Relaxed structures from a DFT study of an Al vacancy near the interface of SiO2 on the polar faces of Al0.25Ga0.75N

They can include metastable forms and reference structures, such as a clean host or a free molecule. Learned potentials proposed many of the starting structures, and made any amorphous part.

A periodic cell (Al19Ga59H6N75O73Si33, charge +4, net moment 1 μB), relaxed in r2SCAN:
265
Lattice="11.4786 0 0 -0.4415 11.4701 0 0.8757 -0.6175 24.9292" pbc="T T T"
N 2.28 8.833 0.313
N 8.514 7.169 0.438
Ga 4.134 9.356 0.423
N 4.663 11.156 0.548
N 9.417 4.154 0.674
N 6.25 4.896 0.738
N 3.309 5.728 0.707
N 0.177 6.443 0.675
N 5.448 7.885 0.67
N 1.904 0.404 0.839
N 1.054 3.391 0.832
N 10.777 9.55 0.847
N 7.797 10.333 0.795
N 10.395 1.126 0.909
N 7.248 1.904 0.861
N 4.148 2.712 0.943
Ga 3.751 0.87 1.248
Ga 8.042 5.399 1.214
Ga 1.94 7.03 1.187
Ga 10.31 7.697 1.19
Ga 7.233 8.508 1.205
Al 1.08 10.063 1.218
Ga 6.823 0.087 1.312
Ga 11.172 4.693 1.295
Al 0.614 1.65 1.423
Ga 9.045 2.39 1.372
Ga 2.794 3.986 1.402
Al 5.029 6.172 1.399
Al 9.506 10.857 1.393
Ga 5.93 3.176 1.487
N 7.487 8.559 3.133
N 8.061 5.438 3.239
N 2.007 7.009 3.233
N 10.323 7.709 3.201
N 1.139 9.989 3.172
N 6.822 0.088 3.287
N 3.731 0.863 3.263
N 0.657 1.63 3.301
N 9.016 2.404 3.332
N 11.191 4.668 3.261
N 4.997 6.103 3.292
N 9.469 10.812 3.288
N 5.938 3.19 3.414
N 2.802 3.993 3.35
Ga 10.75 9.503 3.844
Ga 1.96 0.335 3.886
Ga 10.362 1.136 3.917
Ga 4.131 2.715 3.939
Ga 1.04 3.417 3.939
Ga 9.419 4.202 3.918
Al 6.352 4.969 3.922
Al 3.275 5.723 3.908
Ga 0.16 6.426 3.859
Ga 8.579 7.167 3.89
Ga 7.708 10.306 3.924
Ga 5.133 -0.068 4.044
Ga 7.282 1.921 3.968
Al 2.029 8.648 4.018
N 5.06 7.952 4.271
N 5.142 7.907 5.424
N 1.954 0.334 5.829
N 6.362 4.955 5.83
N 3.241 5.737 5.824
N 0.223 6.437 5.839
N 2.39 8.738 5.83
N 10.792 9.504 5.801
N 10.342 1.114 5.855
N 7.221 1.812 5.901
N 4.135 2.651 5.881
N 1.003 3.432 5.874
N 9.461 4.21 5.872
N 8.565 7.221 5.85
N 7.643 10.3 5.878
N 4.623 11.023 5.894
Ga 3.669 0.891 6.54
Ga 0.626 1.627 6.508
Ga 9.013 2.397 6.487
Ga 5.931 3.137 6.522
Ga 2.763 3.921 6.493
Al 11.199 4.681 6.48
Al 1.94 6.937 6.486
Ga 10.386 7.725 6.495
Al 3.992 9.403 6.534
Ga 1.018 10.073 6.534
Ga 9.495 10.815 6.482
Al 6.816 0.087 6.554
Ga 8.113 5.435 6.567
Ga 4.967 5.957 6.632
Ga 7.563 8.584 6.67
N 1.948 6.953 8.347
N 6.783 0.099 8.416
N 0.675 1.567 8.436
N 9.001 2.373 8.393
N 2.83 3.912 8.413
N 11.208 4.666 8.355
N 10.303 7.769 8.428
N 4.196 9.22 8.357
N 9.463 10.755 8.4
N 3.694 0.88 8.459
N 5.888 3.22 8.457
N 8.059 5.435 8.499
N 5.073 6.229 8.524
N 7.164 8.477 8.494
N 1.089 10.09 8.462
Ga 10.335 1.096 9.031
Al 4.139 2.676 8.997
Ga 0.141 6.452 9.009
Ga 2.378 8.735 8.998
Al 1.979 0.371 9.126
Ga 7.238 1.913 9.084
Ga 1.044 3.381 9.091
Ga 9.451 4.148 9.067
Ga 3.258 5.672 9.117
Ga 7.696 10.313 9.092
Ga 4.586 11.057 9.102
Al 6.358 4.927 9.201
Ga 8.567 7.202 9.184
Al 5.436 8 9.192
Ga 10.796 9.535 9.165
N 4.109 2.73 10.814
N 10.321 1.106 10.915
N 0.174 6.489 10.913
N 2.382 8.673 10.902
N 2.027 0.394 11.047
N 7.275 1.914 11.014
N 1.008 3.301 11.019
N 9.455 4.094 10.961
N 7.727 10.287 10.973
N 4.554 11.021 11.049
N 6.338 4.926 11.129
N 3.212 5.718 11.064
N 8.561 7.239 11.091
N 5.363 8.075 11.147
N 10.856 9.581 11.134
Al 1.886 6.948 11.318
Ga 6.818 0.112 11.58
Ga 3.84 1.016 11.614
Al 0.57 1.528 11.62
Al 9.047 2.36 11.611
Ga 5.837 3.077 11.642
Ga 11.214 4.663 11.583
Ga 2.764 3.878 11.708
Ga 8.182 5.395 11.716
Ga 7.235 8.533 11.737
Al 3.962 9.338 11.711
Ga 1.212 10.065 11.681
Ga 9.464 10.833 11.662
Ga 4.994 6.208 11.849
Ga 10.355 7.739 11.818
O 5.064 1.927 13.045
O 2.655 9.798 13.115
O 11.722 0.885 13.209
H 2.812 3.763 13.219
O 6.962 -0.081 13.335
O 9.343 2.103 13.288
O 11.432 5.162 13.299
H 10.557 7.864 13.328
O 8.741 5.238 13.402
O 7.533 8.89 13.493
O 4.999 6.021 13.652
O 9.099 11.007 13.759
Si 10.319 1.055 14.021
Si 7.503 10.381 14.097
Si 10.123 5.231 14.239
O 3.249 7.693 14.523
Si 5.201 2.259 14.671
O 6.385 3.396 14.743
Si 2.997 9.278 14.689
O 4.407 10.019 14.876
Si 4.114 6.365 14.967
O 3.723 2.717 15.125
O 10.173 3.972 15.231
O 2.979 5.23 15.237
O 10.115 6.549 15.203
O 10.647 1.435 15.545
O 5.603 0.999 15.573
O 6.907 10.451 15.602
O 1.156 3.223 15.704
Si 2.687 3.744 15.83
O 1.89 9.552 15.817
O 7.747 5.602 15.865
Si 5.353 10.896 15.864
Si 7.11 4.089 16.047
Si 11.076 2.941 16.058
O 4.996 6.634 16.332
Si 8.936 6.676 16.294
O 8.627 8.275 16.505
O 10.905 9.668 16.61
O 8.117 3.031 16.739
O 5.885 4.306 17.09
Si 0.942 9.398 17.145
Si 9.466 9.403 17.333
O 4.807 10.551 17.333
O 3.004 3.763 17.389
O 10.603 3.07 17.608
Si 5.554 5.792 17.649
O 8.618 10.76 17.614
O 9.439 6.186 17.753
O 1.046 7.925 17.854
Si 9.038 2.979 18.087
O 1.396 10.528 18.238
O 6.886 6.295 18.477
Si 3.112 4.615 18.734
O 4.361 5.651 18.722
O 9.884 8.922 18.834
Si 5.338 -0.451 18.877
Si 8.447 0.046 18.933
O 8.843 1.598 18.881
O 1.789 5.529 18.923
Si 8.388 5.785 18.92
O 6.87 -0.078 19.114
O 4.462 0.899 19.118
O 8.537 4.175 19.079
Si 1.351 7.055 19.207
Si 1.646 -0.363 19.752
O 3.357 3.453 19.821
O 4.433 9.73 19.774
O 2.065 1.184 19.963
O 2.572 7.805 19.96
Si 3.542 1.871 20.051
O 11.554 6.904 20.22
Si 9.924 9.856 20.166
O 11.156 10.89 20.209
O 8.862 6.508 20.292
O 8.611 10.776 20.254
Si 3.226 9.103 20.642
O 2.115 10.264 20.801
Si 10.172 7.146 20.993
O 10.003 8.73 21.317
O 4.284 1.913 21.501
O 5.776 -0.237 21.965
O 3.593 8.633 22.188
Si 5.227 1.168 22.53
O 10.152 6.474 22.527
O 1.43 7.327 23.19
O 6.476 1.852 23.341
O 5.326 4.052 23.286
O 11.489 4.236 23.27
O 2.749 4.729 23.336
O 7.445 6.239 23.277
O 8.318 -0.564 23.445
O 10.168 1.877 23.408
O 8.782 4.09 23.387
Si 2.573 8.402 23.42
Ga 6.142 10.516 23.359
O 1.568 0.932 23.507
O 4.769 6.521 23.452
O 8.642 8.311 23.548
O 5.911 8.697 23.522
Ga 1.163 5.569 23.607
Si 9.002 6.727 23.613
O 1.93 9.888 23.63
O 10.42 10.294 23.642
O 4.165 0.606 23.711
Ga 7.033 3.639 23.691
Ga 11.305 0.576 23.83
Si 10.212 3.434 23.776
Si 4.216 5.03 23.821
Si 6.211 7.14 23.792
Si 8.927 9.832 23.948
Si 2.722 -0.044 23.989
H 1.956 2.755 24.734
H 8.095 1.274 24.763
H 11.59 9.032 24.754
H 5.116 2.144 24.856

A periodic cell (Al19Ga59H6N75O73Si33, charge +2, net moment 1 μB), relaxed in r2SCAN:
265
Lattice="11.4786 0 0 -0.4415 11.4701 0 0.8757 -0.6175 24.9292" pbc="T T T"
N 8.578 7.042 0.473
N 2.371 8.825 0.488
N 4.663 11.014 0.61
N 9.443 4.137 0.73
N 0.206 6.434 0.722
N 5.497 7.928 0.651
N 6.264 4.919 0.816
N 3.352 5.737 0.785
N 10.806 9.547 0.832
N 7.845 10.335 0.835
N 1.924 0.422 0.867
N 10.406 1.128 0.899
N 7.245 1.895 0.871
N 1.079 3.4 0.857
Ga 7.342 8.501 0.865
N 4.167 2.681 0.975
Ga 10.344 7.696 1.219
Ga 4.173 9.241 1.242
Ga 6.831 0.066 1.334
Ga 3.784 0.824 1.32
Ga 8.071 5.372 1.323
Ga 1.945 7.03 1.301
Al 1.112 10.065 1.268
Al 0.63 1.656 1.44
Ga 9.044 2.365 1.406
Ga 11.201 4.692 1.361
Al 5.065 6.245 1.431
Al 9.552 10.852 1.41
Ga 5.932 3.169 1.516
Ga 2.828 3.972 1.45
N 10.31 7.736 3.197
N 1.179 9.967 3.194
N 6.82 0.048 3.289
N 3.796 0.787 3.295
N 0.67 1.643 3.309
N 8.986 2.406 3.348
N 11.179 4.678 3.3
N 8.037 5.502 3.281
N 1.946 6.989 3.282
N 9.521 10.812 3.286
N 5.924 3.26 3.427
N 2.855 4.003 3.38
N 4.974 6.441 3.413
N 4.215 8.989 3.387
Ga 1.99 0.317 3.886
Ga 10.371 1.151 3.939
Ga 0.158 6.46 3.904
Ga 8.588 7.249 3.901
Al 2.369 8.694 3.941
Ga 10.841 9.506 3.865
Ga 7.771 10.358 3.937
Ga 7.223 1.892 3.978
Ga 4.151 2.632 3.965
Ga 1.057 3.43 3.963
Ga 9.408 4.205 3.95
Al 6.336 5.042 3.981
Al 3.217 5.766 3.966
N 5.288 7.942 3.973
Ga 4.649 10.951 3.959
N 5.289 7.985 5.531
N 1.935 0.333 5.823
N 6.308 4.977 5.84
N 3.184 5.739 5.84
N 8.501 7.251 5.822
N 2.353 8.721 5.832
N 10.769 9.511 5.802
N 10.314 1.107 5.862
N 7.182 1.83 5.898
N 4.109 2.637 5.891
N 0.981 3.434 5.883
N 9.426 4.211 5.88
N 0.153 6.444 5.862
N 7.616 10.305 5.851
N 4.598 10.989 5.892
Ga 7.142 8.499 6.416
Al 4.077 9.252 6.416
Al 6.751 0.087 6.5
Ga 3.689 0.833 6.497
Ga 0.614 1.614 6.496
Ga 8.975 2.388 6.476
Ga 5.887 3.175 6.511
Ga 2.761 3.933 6.484
Al 11.169 4.686 6.478
Ga 8.067 5.456 6.536
Ga 4.955 6.208 6.493
Al 1.887 6.97 6.465
Ga 10.295 7.754 6.479
Ga 1.036 10.037 6.488
Ga 9.444 10.777 6.468
N 1.902 6.953 8.342
N 4.165 9.209 8.32
N 6.75 0.102 8.377
N 3.662 0.875 8.437
N 0.639 1.568 8.427
N 8.965 2.377 8.382
N 5.853 3.221 8.448
N 2.797 3.907 8.405
N 11.169 4.662 8.35
N 10.256 7.773 8.409
N 7.09 8.473 8.382
N 1.054 10.091 8.436
N 9.427 10.759 8.384
N 8.021 5.441 8.468
N 5.037 6.247 8.468
Ga 2.364 8.749 8.937
Ga 10.297 1.095 8.998
Ga 7.197 1.904 9.045
Al 4.104 2.666 8.963
Ga 9.404 4.159 9.039
Ga 0.092 6.459 8.97
Ga 7.643 10.269 8.996
Ga 4.548 11.029 9.032
Al 1.948 0.365 9.08
Ga 1.016 3.383 9.065
Al 6.303 4.948 9.14
Ga 3.248 5.678 9.05
Ga 8.487 7.243 9.095
Al 5.398 8.003 9.144
Ga 10.766 9.536 9.111
N 4.071 2.724 10.79
N 10.285 1.112 10.892
N 9.415 4.1 10.94
N 0.132 6.492 10.882
N 2.349 8.684 10.866
N 7.681 10.278 10.905
N 1.984 0.39 11.017
N 7.238 1.911 10.983
N 0.976 3.306 11
N 3.184 5.72 11.021
N 8.51 7.247 11.026
N 4.518 11.017 11.01
N 6.296 4.932 11.093
N 5.327 8.077 11.124
N 10.817 9.58 11.094
Al 1.855 6.952 11.221
Ga 6.782 0.102 11.52
Ga 3.8 1.003 11.547
Ga 11.18 4.67 11.544
Al 0.537 1.534 11.584
Al 9.005 2.364 11.574
Ga 5.803 3.079 11.596
Ga 1.173 10.056 11.617
Ga 9.416 10.827 11.575
Ga 2.735 3.888 11.673
Ga 8.143 5.411 11.665
Ga 7.197 8.536 11.689
Al 3.93 9.336 11.669
Ga 4.955 6.216 11.808
Ga 10.303 7.74 11.755
O 5.041 1.962 13.037
O 2.644 9.778 13.11
O 11.697 0.937 13.193
H 2.793 3.789 13.189
O 6.93 -0.079 13.286
O 9.294 2.125 13.26
O 11.392 5.158 13.269
H 10.478 7.857 13.27
O 8.695 5.284 13.37
O 7.512 8.904 13.453
O 4.956 6.062 13.628
O 9.073 11.027 13.727
Si 10.282 1.077 13.976
Si 7.485 10.397 14.046
Si 10.08 5.253 14.194
O 3.222 7.715 14.6
Si 5.185 2.28 14.651
O 6.363 3.427 14.741
Si 2.984 9.304 14.69
O 4.391 10.049 14.89
Si 4.099 6.382 14.961
O 3.717 2.73 15.157
O 10.134 4 15.205
O 2.971 5.242 15.245
O 10.094 6.564 15.179
O 10.605 1.459 15.508
O 5.607 1.025 15.562
O 6.91 10.475 15.565
O 1.133 3.24 15.671
Si 2.663 3.759 15.828
O 1.897 9.603 15.847
Si 5.362 10.922 15.85
O 7.733 5.62 15.872
Si 11.047 2.963 16.009
Si 7.095 4.105 16.038
O 5 6.63 16.325
Si 8.933 6.691 16.28
O 8.644 8.292 16.523
O 8.104 3.043 16.723
O 10.928 9.684 16.67
O 5.882 4.306 17.101
Si 0.975 9.431 17.188
O 4.859 10.574 17.339
O 2.924 3.795 17.402
Si 9.476 9.415 17.363
O 10.596 3.093 17.571
Si 5.545 5.795 17.643
O 8.611 10.765 17.631
O 9.439 6.195 17.74
O 1.104 7.96 17.905
Si 9.037 2.998 18.059
O 1.421 10.555 18.297
O 6.878 6.305 18.472
O 4.35 5.654 18.714
Si 3.097 4.623 18.755
Si 5.359 -0.437 18.886
Si 8.459 0.072 18.945
O 8.854 1.622 18.862
Si 8.383 5.797 18.903
O 9.876 8.945 18.874
O 1.794 5.556 19.011
O 4.466 0.905 19.11
O 8.534 4.187 19.06
O 6.885 -0.049 19.152
Si 1.383 7.097 19.271
Si 1.687 -0.367 19.828
O 3.374 3.449 19.825
O 4.457 9.753 19.795
O 2.612 7.82 20.038
O 2.111 1.18 20.056
Si 3.593 1.874 20.092
O 11.553 6.997 20.248
Si 9.923 9.875 20.212
O 8.861 6.513 20.273
O 8.65 10.846 20.271
O 11.2 10.854 20.284
Si 3.288 9.117 20.716
O 2.163 10.267 20.869
Si 10.147 7.167 21.005
O 9.904 8.738 21.361
O 4.419 1.934 21.491
O 5.846 -0.218 22.106
O 3.708 8.669 22.242
O 10.147 6.442 22.49
Si 5.315 1.21 22.594
O 6.221 8.606 23.104
O 5.364 4.176 23.296
O 11.546 4.282 23.321
O 7.366 6.18 23.342
O 1.618 7.322 23.274
O 6.544 1.987 23.368
O 10.169 1.961 23.417
O 2.785 4.668 23.423
O 1.562 0.863 23.504
O 8.888 4.346 23.507
Si 2.776 8.382 23.549
Ga 6.051 10.338 23.492
O 7.816 10.807 23.53
Si 8.996 6.42 23.616
O 4.674 6.61 23.56
O 10.389 10.312 23.585
O 4.175 0.701 23.734
Ga 1.247 5.59 23.694
O 2.088 9.862 23.713
Ga 11.279 0.592 23.838
Ga 7.05 3.782 23.766
Si 6.162 7.209 23.778
O 8.762 8.147 23.78
Si 10.282 3.496 23.859
Si 4.228 5.072 23.908
Si 8.933 9.766 23.937
Si 2.768 -0.036 24.027
H 11.646 9.017 24.738
H 8.067 1.272 24.774
H 1.991 2.797 24.76
H 5.114 2.108 24.89

A periodic cell (Al19Ga59H6N75O73Si33, charge +1), relaxed in r2SCAN:
265
Lattice="11.4786 0 0 -0.4415 11.4701 0 0.8757 -0.6175 24.9292" pbc="T T T"
N 8.565 7.184 0.496
N 2.368 8.83 0.503
N 9.43 4.166 0.703
N 0.199 6.444 0.721
N 4.648 11.034 0.652
N 6.248 4.945 0.82
N 3.352 5.74 0.801
N 5.537 7.966 0.772
N 10.817 9.577 0.842
N 1.921 0.427 0.888
N 10.414 1.16 0.93
N 7.24 1.922 0.89
N 1.076 3.41 0.863
N 7.84 10.331 0.877
N 4.164 2.695 0.987
Ga 10.352 7.726 1.225
Ga 6.832 0.086 1.34
Ga 3.782 0.841 1.342
Ga 11.182 4.703 1.348
Ga 8.062 5.428 1.252
Ga 1.941 7.031 1.303
Ga 4.171 9.252 1.273
Al 1.114 10.071 1.287
Ga 9.039 2.401 1.405
Al 9.552 10.878 1.416
Al 0.634 1.671 1.462
Ga 5.932 3.199 1.525
Ga 2.824 3.983 1.455
Al 5.06 6.263 1.456
Ga 7.362 8.518 1.46
N 8.028 5.525 3.243
N 10.316 7.745 3.2
N 1.174 9.978 3.208
N 6.811 0.05 3.299
N 3.786 0.801 3.315
N 0.666 1.652 3.327
N 11.169 4.685 3.293
N 1.935 6.993 3.288
N 9.516 10.824 3.292
N 8.978 2.425 3.35
N 5.917 3.266 3.438
N 2.842 4.007 3.388
N 4.949 6.443 3.436
N 4.184 9 3.414
Ga 8.494 7.352 3.781
Ga 1.981 0.325 3.894
Ga 10.352 1.157 3.93
Ga 9.382 4.242 3.924
Ga 0.134 6.473 3.892
Al 2.351 8.697 3.947
Ga 10.83 9.512 3.856
Ga 7.749 10.283 3.871
Ga 7.22 1.889 3.968
Ga 4.145 2.643 3.967
Ga 1.041 3.443 3.96
Al 6.338 5.056 3.963
Al 3.201 5.77 3.969
N 5.255 7.943 3.989
Ga 4.64 10.957 3.959
N 5.263 7.985 5.552
N 1.924 0.337 5.832
N 6.297 4.984 5.831
N 3.166 5.741 5.847
N 8.473 7.272 5.758
N 2.334 8.723 5.843
N 10.755 9.519 5.798
N 7.598 10.296 5.815
N 10.299 1.115 5.859
N 7.172 1.834 5.895
N 4.099 2.643 5.896
N 0.967 3.44 5.885
N 9.411 4.224 5.866
N 0.137 6.449 5.86
N 4.583 10.992 5.897
Ga 10.259 7.754 6.437
Ga 7.125 8.5 6.396
Al 4.06 9.255 6.414
Ga 9.416 10.78 6.436
Al 6.748 0.083 6.474
Ga 3.681 0.837 6.491
Ga 0.597 1.618 6.483
Ga 8.962 2.402 6.456
Ga 5.882 3.182 6.497
Ga 2.748 3.935 6.478
Al 11.152 4.693 6.462
Ga 8.059 5.484 6.497
Ga 4.942 6.211 6.483
Al 1.867 6.971 6.461
Ga 1.017 10.04 6.479
N 11.156 4.662 8.341
N 1.888 6.953 8.344
N 4.152 9.21 8.321
N 6.741 0.1 8.361
N 3.653 0.875 8.436
N 0.627 1.57 8.42
N 8.954 2.382 8.369
N 5.843 3.222 8.441
N 2.785 3.906 8.403
N 8.011 5.448 8.443
N 10.235 7.772 8.382
N 7.076 8.472 8.373
N 1.039 10.092 8.432
N 9.409 10.761 8.365
N 5.025 6.246 8.465
Ga 0.072 6.462 8.948
Ga 2.351 8.752 8.923
Ga 10.283 1.095 8.975
Ga 7.188 1.902 9.024
Al 4.096 2.667 8.952
Ga 1.002 3.385 9.05
Ga 9.388 4.164 9.017
Ga 3.239 5.677 9.04
Ga 7.63 10.268 8.976
Ga 4.542 11.029 9.017
Al 1.936 0.365 9.062
Al 6.297 4.95 9.121
Ga 8.473 7.244 9.076
Al 5.387 8.001 9.133
Ga 10.746 9.534 9.079
N 4.064 2.721 10.784
N 10.276 1.11 10.874
N 9.405 4.099 10.924
N 11.596 6.491 10.865
N 2.338 8.683 10.855
N 7.669 10.275 10.891
N 1.974 0.386 11.004
N 7.232 1.906 10.968
N 0.967 3.305 10.988
N 3.175 5.717 11.018
N 8.499 7.244 11.014
N 4.511 11.012 11.001
N 6.292 4.929 11.079
N 5.316 8.072 11.12
N 10.801 9.575 11.072
Al 1.843 6.949 11.193
Ga 6.773 0.1 11.509
Ga 3.79 0.996 11.522
Ga 11.17 4.669 11.524
Ga 9.404 10.824 11.546
Al 0.527 1.534 11.564
Al 8.997 2.362 11.556
Ga 5.799 3.077 11.58
Ga 1.155 10.05 11.582
Ga 2.724 3.885 11.664
Ga 8.137 5.408 11.654
Ga 10.291 7.738 11.738
Ga 7.188 8.534 11.675
Al 3.92 9.331 11.662
Ga 4.951 6.208 11.797
O 5.057 1.964 13.029
O 2.666 9.753 13.108
O 11.694 0.94 13.175
O 9.289 2.122 13.245
H 2.781 3.78 13.181
O 6.928 -0.083 13.276
O 11.39 5.146 13.254
H 10.47 7.853 13.253
O 8.697 5.28 13.361
O 7.509 8.901 13.44
O 4.978 6.024 13.618
O 9.072 11.025 13.714
Si 10.278 1.074 13.957
Si 7.486 10.394 14.032
Si 10.083 5.24 14.183
Si 5.2 2.268 14.643
O 3.268 7.691 14.591
Si 3.007 9.275 14.682
O 6.381 3.409 14.752
O 4.402 10.035 14.902
Si 4.133 6.354 14.956
O 3.728 2.714 15.145
O 10.145 3.988 15.197
O 2.993 5.226 15.248
O 10.107 6.545 15.176
O 10.611 1.45 15.491
O 5.612 1.011 15.559
O 6.923 10.471 15.557
O 1.146 3.23 15.669
Si 2.68 3.742 15.823
O 1.909 9.543 15.836
O 7.758 5.588 15.881
Si 5.375 10.911 15.855
Si 11.059 2.949 15.999
Si 7.119 4.074 16.05
O 5.04 6.596 16.318
Si 8.953 6.666 16.287
O 8.654 8.267 16.516
O 8.126 3.007 16.729
O 10.947 9.652 16.66
O 5.913 4.277 17.12
Si 0.992 9.387 17.183
O 4.886 10.56 17.346
O 2.956 3.768 17.395
Si 9.493 9.389 17.353
O 10.615 3.068 17.564
Si 5.582 5.772 17.648
O 8.634 10.743 17.625
O 9.466 6.178 17.745
O 1.098 7.923 17.922
Si 9.06 2.968 18.066
O 1.465 10.52 18.267
O 6.913 6.283 18.48
Si 3.132 4.598 18.748
O 4.379 5.638 18.708
Si 5.387 -0.468 18.901
O 8.878 1.59 18.868
Si 8.422 5.779 18.92
O 9.893 8.908 18.855
Si 8.489 0.036 18.953
O 1.827 5.524 18.995
O 4.511 0.884 19.123
O 8.566 4.165 19.059
O 6.917 -0.093 19.163
Si 1.395 7.054 19.286
Si 1.715 -0.387 19.792
O 3.419 3.426 19.814
O 4.469 9.719 19.795
O 2.132 1.163 20.001
O 2.619 7.795 20.039
Si 3.614 1.849 20.088
Si 9.97 9.84 20.19
O 11.219 10.856 20.212
O 8.903 6.489 20.29
O 11.583 6.892 20.276
O 8.682 10.794 20.269
Si 3.296 9.091 20.726
O 2.174 10.25 20.849
Si 10.188 7.124 21.049
O 10.04 8.715 21.332
O 4.383 1.896 21.511
O 5.84 -0.248 22.108
O 3.705 8.64 22.247
Si 5.296 1.174 22.604
O 10.128 6.459 22.565
O 6.198 8.644 23.212
O 5.38 4.198 23.279
O 11.519 4.287 23.304
O 1.615 7.322 23.286
O 10.238 1.927 23.392
O 6.489 1.953 23.394
O 8.806 4.109 23.436
O 2.81 4.724 23.419
O 7.451 6.255 23.447
O 1.602 0.868 23.505
Ga 6.044 10.378 23.55
O 8.227 -0.549 23.646
O 4.753 6.631 23.645
O 8.771 8.341 23.587
Si 2.78 8.373 23.567
O 10.372 10.361 23.646
Ga 1.231 5.581 23.696
Si 9.009 6.76 23.696
O 2.097 9.857 23.715
O 4.19 0.663 23.761
Si 10.246 3.469 23.814
Ga 7.046 3.736 23.757
Ga 11.33 0.607 23.872
Si 4.26 5.097 23.921
Si 6.234 7.253 23.906
Si 8.902 9.86 24.027
Si 2.777 -0.05 24.052
H 11.648 9.048 24.749
H 8.065 1.282 24.793
H 1.989 2.79 24.767
H 5.123 2.109 24.901
